LAK ΔSCF on r2SCAN geometries run on indium gallium oxide (amorphous, 3 In per 1 Ga), O atom (neighbours Ga at 1.84 Å (which has 4 O), In at 2.10 Å (6 O), In at 2.17 Å (6 O); 2.51 Å from the defect) at an O vacancy (charge 0; the missing O was bonded to 1 In and 2 Ga; nearest metals Ga at 1.5 Å, In at 1.9 Å, Ga at 2.4 Å, Ga at 2.7 Å and Ga at 3.5 Å) (remark: not checked against measurements; a learned potential made the glass) finished: O 1s BE shift vs. mean O BE of the defect-free film = -0.60 eV
PBEsol ΔSCF on r2SCAN+rVV10 geometries run on amorphous SiO₂ bearing 4.1 OH groups per square nanometer, O atom (in a molecule with no bond to the surface; bonded to H and P) of intact adsorbed BuPO3H2, at a coverage of 0.69/nm² (remark: not checked against measurements; one small patch, and a learned potential made the glass; the surface is metastable, as it has a lower form) finished: core-level O 1s binding-energy shift (relative to O bonded to H and P in gaseous BuPO3H2) = 0.01 eV
HSE06 ΔSCF run on HfO2 on GaN(0001), O atom (bonded to 4 Hf at 2.16 to 2.28 Å; 1.6 Å into the amorphous HfO2 from the interface at the N face (000-1) of GaN) in a stack (remark: atoms' shifts narrowly missed their lab check; one small model of the interface) finished: ΔBE(O 1s) vs. the amorphous HfO₂ interior mean = 0.48 eV
r2SCAN ΔSCF run on monoclinic HfO₂ [P2₁/c], Zr–H defect pair (Zr(Hf)–Hᵢ), charge +1, atom: O with 1 H at 0.98 Å, 2 Hf at 2.18 to 2.19 Å and 1 Zr at 2.30 Å, 1.0 Å from the defect (remark: such values missed their lab check) finished: O 1s core-level shift relative to the same site in the perfect crystal = 2.50 eV, O 1s XPS chemical shift vs. the mean of all oxygen sites in the defect-free crystal = 2.25 eV, O 1s BE shift due to initial-state effects, relative to the same lattice site in the pristine bulk = 1.82 eV, final-state relaxation contribution to the O 1s BE shift from the perfect-lattice value at the same site = 0.68 eV
PBEsol ΔSCF on r2SCAN geometries run on HfZrO₄ [Pc], Zn-for-Hf substitution (Zn(Hf)), polar orthorhombic phase, Hf and Zr in alternate (001) planes, charge -2, atom: O with 2 Zr at 2.07 to 2.20 Å, 1 Hf at 2.13 Å and 1 Zn at 2.42 Å, 2.4 Å from the defect (remark: such values missed their lab check) finished: O 1s core-level shift relative to the same site in the perfect crystal = -0.85 eV, O 1s XPS chemical shift vs. the mean of all oxygen sites in the defect-free crystal = -0.62 eV
HSE06 ΔSCF on r2SCAN geometries run on zinc-blende SiGe, P–O defect pair (P(Ge)–Oᵢ), an ordered alloy, charge +1, atom: O with 1 Si at 1.60 Å and 1 Ge at 1.81 Å, part of the defect (remark: such values missed their lab check; one k-point can split like atoms by about 0.3 eV) finished: O 1s core-level shift with respect to the oxygen interstitial in the 0 charge state = 0.48 eV
PBEsol ΔSCF on r2SCAN geometries run on metal-insulator-metal stack (amorphous HfO₂, TaN(001) electrodes, O excess of 4.8 atoms/nm²), O atom (bonded to 3 Hf at 2.00 to 2.13 Å; 2.4 Å from the defect's centre; 4.1 Å into the amorphous HfO2 from the electrode's outer plane) at interstitial O (2.2 Å into the amorphous HfO2 from the electrode's outer plane) in a stack (remark: atoms' shifts narrowly missed their lab check; one small model of the interface; the stack has a lower, rebuilt form; the shift's zero is unsure by a few tenths of an eV) finished: O 1s core-level shift relative to the mean binding energy 3 to 5.5 Å from the metal in defect-free amorphous HfO₂ = 0.12 eV, initial-state term of ΔE_B(O 1s) relative to the mean E_B at 3–5.5 Å from the metal in defect-free amorphous HfO₂ = 0.01 eV, O 1s core-level shift due to final-state effects, taking as reference the mean line 3 to 5.5 Å from the metal in the defect-free amorphous HfO₂ layer = 0.11 eV
r2SCAN ΔSCF run on a-In–Ga–Zn–O with cation ratio In:Ga:Zn = 1:3:6, O atom (neighbours Ga at 1.87 Å (which has 4 O), Zn at 2.07 Å (4 O), Zn at 2.07 Å (4 O), In at 2.24 Å (5 O)), defect-free quenched configuration #3 (remark: not checked against measurements; a learned potential made the glass) finished: O 1s BE shift vs. mean O BE of the defect-free film = 0.11 eV